| Crystal | Symmetry | Theory | Total (electronic + ionic) dielectric constant | lab value |
|---|---|---|---|---|
| CsH2F3 | C2 | r2SCAN | 5.0 | - |
| ZrS3 (zirconium trisulfide) | P2_1/m | r2SCAN | 9.8 | - |
| ScGaO3 | R3m | r2SCAN | 17.0 | - |
| TlAgHfTe3 | P21/m | PBEsol | 31.5 | - |
| Ga2S3 (gallium(III) sulfide) | C2/c | r2SCAN+rVV10 | 9.0 | Ga2S3 (γ, F-43m): static permittivity 7.5 (298 K, infrared reflectivity) |
| LiCaSb | F-43m | r2SCAN+rVV10 | 9.9 | - |
| β-lead(II) oxide | Pbcm | r2SCAN+rVV10 | 75.0 | static permittivity 25.9 (β-PbO massicot, orthorhombic) |
| BaPbHf2S6 | Pmn2_1 | r2SCAN+rVV10 | 59.5 | - |
| SrSb2S4 | R-3m | r2SCAN+rVV10 | 79.2 | - |
| CuSbS2 (copper antimony disulfide) | Cmc2_1 | r2SCAN | 15.1 | CuSbS2 (Pnma): static permittivity 100 (295 K, at 10 GHz, along chain axis) |
| Ba2NdAlO5 | P21 | r2SCAN | 22.1 | - |
| TaO2(ClO2) | Cc | r2SCAN+rVV10 | 50.0 | - |